Computed values

| Compound | Space group | System | Method | Remark | Solution energy referenced to the solute's elemental chemical potential [eV] |
|---|---|---|---|---|---|
| Hf3Zn3N | Fd-3m | dilute O solute on N's site | r²SCAN | with a chemical potential of -3.96 eV for the replaced atom | -5.23 |
| hexagonal As5BaNi9 | P6_3/mmc | dilute Y impurity | r²SCAN | it replaces Ba; with a chemical potential of -3.53 eV for the replaced atom | -2.43 |
| cubic C8TaTi7 | Fm-3m | dilute Mg impurity | r²SCAN | it replaces Ti; with a chemical potential of -1.97 eV for the replaced atom | 2.01 |
| rock salt yttrium arsenide | Fm-3m | dilute Mn impurity | r²SCAN | it replaces Y; with a chemical potential of -3.63 eV for the replaced atom | 0.39 |